When a Sn atom (in C4H12N2Sn; bonded to 2 N, and to 2 O of the surface) of the adsorbed product of the step O-H* + O-Sn(NMe2)3* → (O)2Sn(NMe2)2* + HNMe2 (earlier: Sn(NMe2)4 binds at O-H and loses NMe2 as HNMe2) on SiO2 (amorphous, 4.1 surface OH per nm²) (areal coverage of 0.69 per square nanometer) is calculated with r²SCAN ΔSCF on r²SCAN+rVV10 geometries (remark: not checked against measurements; one small patch, and a learned potential made the glass; the surface is metastable, as it has a lower form; the product may have lower forms), the core-level Sn 3d5/2 binding-energy shift (relative to Sn bonded to 4 N in gaseous Sn(NMe2)4) is 1.76 eV, the initial-state part of the Sn 3d5/2 shift (relative to Sn bonded to 4 N in gaseous Sn(NMe2)4) is 2.12 eV and the final-state (screening) part of the Sn 3d5/2 shift (relative to Sn bonded to 4 N in gaseous Sn(NMe2)4) is -0.36 eV.